Calculated properties

| Compound | Space group | Case | Method | Remark | Result | experiment |
|---|---|---|---|---|---|---|
| monoclinic Cs4CuAgAs2 | No. 12 | - | optB88-vdW | doubtful: it includes the strain energy of another functional's geometry | enthalpy of formation -0.45 eV/atom | - |
| MgPd8 | I4/mmm | - | SCAN+rVV10 | - | electronic DOS in a window of about ±0.2 eV centered on the Fermi energy 1.157 states/eV per atom | - |
| tetragonal VNbO4 (001) surface | No. 88 | 7.6 Å thin film | PBEsol+DMFT | - | largest screened d-shell local moment in the paramagnetic phase 1.924 μB; maximum short-time (τ = 0) d-shell moment 2.126 μB | - |
| monoclinic Al2S3 (100) surface | No. 12 | 22.3 Å thin film | HSE06 | - | calculated bandgap 2.66 eV | bulk Al2S3 (α, P61): band gap 4.1 eV (300 K) |
| tetragonal Ti2GeO6 | No. 136 | Bi substituting for Ti (Bi_Ti), 1 out of 8 | r²SCAN+D3(BJ) | doubtful: it includes the strain energy of another functional's geometry | energy of substitution 7.98 eV | - |
| monoclinic HfSi2 | No. 15 | Li substituting for Si (Li_Si) (next to 4 Hf and 4 Si), 1 out of 20 | r2SCAN | - | a 3.677 Å; unit-cell edge length b 14.45 Å; c 3.653 Å; ⟨d⟩ from the doped site to its 8 NNs 2.720 Å; volumetric strain based on volume per atom -0.062 % | - |
| trigonal Mg6IrPd2 (0001) surface | No. 164 | 8.5 Å thin film | r2SCAN | - | calculated bandgap 0.00 eV | - |
| orthorhombic Nb2CN | No. 36 | S substituting for N (S_N), 1 out of 8 | r2SCAN | - | a 5.785 Å; unit-cell edge length b 6.052 Å; c 5.247 Å; ⟨d⟩ from the doped site to its 6 NNs 2.387 Å; volumetric strain based on volume per atom 2.692 % | - |
| Cu2Al | - | slab model of the (001) surface, ~8 Å thick ({0001} of the parent hexagonal lattice), outermost Al replaced by Sn | HSE06 | - | vacuum work function 4.24 eV | - |
| Ta3Te4 | P63/m | (0001) surface, 5.3 Å film | PBEsol | - | surface energy per unit area 0.87 J m-2 | - |
| monoclinic BaMoO4 (001) surface | No. 11 | 7.5 Å thin film | PBEsol | - | surface energy per unit area 0.26 J m-2 | - |
| tetragonal Co2CuAl2 | No. 139 | - | MACE-MPA-0 (machine-learned potential) | doubtful: it relaxed to a cell whose proportions differ from the given one's by over 8% | enthalpy of formation -0.29 eV/atom | - |
| tetragonal Ti2CrGa2 | No. 127 | - | PBEsol+SOC | - | electronic DOS in a window of about ±0.4 eV centered on the Fermi energy 0.877 states/eV per atom; max. atomic spin moment ms 2.159 μB; highest atom-resolved orbital moment mL in absolute value 0.017 μB | - |
| tetragonal MgAl2Se4 | No. 82 | neutral Se self-interstitial (Se_i), supercell size: 56 atoms, reference: pure elements | PBEsol | - | formation energy 1.47 eV | - |
| orthorhombic AuAg4In7 | No. 38 | neutral In monovacancy (V_In) (6-fold site), 24 atoms per supercell | rev-vdW-DF2 | - | electronic DOS in a window of about ±0.4 eV centered on the Fermi energy 0.375 states/eV per atom | - |
| PtPd2Al | I4/mcm | (101) surface, 4.4 Å film | LDA | - | vacuum work function 5.43 eV | - |
| tetragonal FeIr4Co3 | No. 139 | neutral Fe-on-Ir antisite (Fe_Ir), supercell size: 32 atoms, reference: pure elements | PBEsol | - | formation energy 0.11 eV | - |
| hexagonal Hf2PdAl3 | No. 194 | neutral Hf monovacancy (V_Hf), 36 atoms per supercell | r2SCAN | - | electronic DOS in a window of about ±0.4 eV centered on the Fermi energy 0.694 states/eV per atom | - |
| monoclinic Sr2SnI6 | No. 12 | freestanding sheet, 2L | r²SCAN+rVV10 | - | me* 0.50 m₀ | - |
| tetragonal Ge (100) surface | No. 136 | 11.2 Å slab, dangling bonds saturated with H | r2SCAN | - | ionization potential (IP) 5.20 eV | - |
| tetragonal CaNi4Sb2 (100) surface | No. 140 | 7.6 Å thin film | r2SCAN | - | surface energy per unit area 1.28 J m-2 | - |
| tetragonal EuIn2Ir4Ge4 (100) surface | No. 121 | 10.4 Å thin film | PBEsol | - | electronic DOS in a window of about ±0.2 eV centered on the Fermi energy 0.908 states/eV per atom; spin polarization near the Fermi level 44.25 %; max. atomic spin moment ms 6.820 μB | - |
| orthorhombic Y2MnS4 | No. 36 | - | vdW-DF2 | not the ground state | max. atomic spin moment ms 4.274 μB | - |
| blue gold (AuIn2) | - | Sb substituting for In (Sb_In), 1 out of 16 | PBEsol | - | electronic DOS in a window of about ±0.4 eV centered on the Fermi energy 0.337 states/eV per atom | - |